Calculated properties

At the RPBE//rev-vdW-DF2 level, dissociation of adsorbed Ru(cyclo[CH<sub>2</sub>CHCHCHCHCH])(C<sub>6</sub>H<sub>6</sub>) into Ru(C<sub>6</sub>H<sub>6</sub>)* and cyclo[CH<sub>2</sub>CHCHCHCHCH]* on Ru(10-11) (remark: this method puts whole depositions too far uphill) shows a reaction energy (each species adsorbed separately) of -0.01 eV.

According to rev-vdW-DF2//r2SCAN+rVV10, the reaction O-H* + SiH3Me → O-SiH2Me* + H2 (SiH3Me = methylsilane) on a-Al<sub>2</sub>O<sub>3</sub> (7.2 OH/nm²) (1.11 nm² of surface per supercell) (remark: not checked against measurements; one patch of a glass that a learned potential made; other bonds change too; the slab has a lower form) has a reaction energy (from the separated reactants to the adsorbed products) of -0.69 eV, a reaction energy (from the separated reactants to the separated products) of -0.58 eV and a desorption energy of the gaseous product of 0.10 eV.

At the optB88-vdW//rev-vdW-DF2 level, SiF<sub>2</sub>I* → SiF<sub>2</sub>* + I* on the Ni/Si-terminated NiSi(010) surface (lattice parameters b < a < c) (remark: not checked against measurements) shows a reaction energy (each species adsorbed separately) of -0.51 eV.

According to HSE06-D3(BJ)//r2SCAN+rVV10, the reaction SiHCl(g) → SiHCl* (addition to dangling bonds; the Si atom bridges the two sites) at two neighbouring rebonded atoms at a step's foot (bare Si and bare Si) on bare Si(001)-(2×1) surface with rebonded SB steps (slab model with a 4.73 nm² lateral cell) (remark: not checked against measurements; a structure isn't fully relaxed; the steps were kept buckled, though a level form with spins is lower in some methods) has a reaction energy (from the separated reactants to the product) of -3.66 eV.

At the r2SCAN+rVV10 level, the reaction C4H7O2* + H* → C3H8 + CO2* at a full inhibitor layer of butanoic acid (bound by nPrCOOH + OH* → C4H7O2* + H2O; 3.4 per nm²) on a-SiO<sub>2</sub> (4.1 OH/nm²) (1.45 nm² of surface per supercell) (remark: this method missed its lab check on layers' densities and losses; one patch of a glass that a learned potential made; the gaseous product is hardly bound there; the slab has a lower form) shows a reaction energy (to the adsorbed products) of 2.78 eV.

At the rev-vdW-DF2 level, the reaction IrCl3* + H* → IrCl2* + HCl* on Ir(111) (remark: this method puts whole depositions too far uphill; a bond is so stretched that an adsorbate may be little more than its pieces) shows a reaction energy (each species adsorbed separately) of 0.88 eV.

According to r2SCAN+rVV10//rev-vdW-DF2, the decomposition of surface-bound CCHCHCO to surface-bound CCCHCO and hydrogen adatom on W(110) (remark: not checked against measurements) has a reaction energy (each species adsorbed separately) of -0.04 eV.

At the optB88-vdW//rev-vdW-DF2 level, SiHF<sub>3</sub>* dissociation to SiF<sub>3</sub>* + H* on Si-terminated IrSi(011) (cell axes ordered b < a < c) (remark: not checked against measurements) shows a reaction energy (each species adsorbed separately) of -1.14 eV.